DFT results

Zr3TaSe8 (R-3m) by r2SCAN+rVV10 => K0 37 GPa
MgPdSn₃ intermetallic (#12) by r2SCAN => K0 65 GPa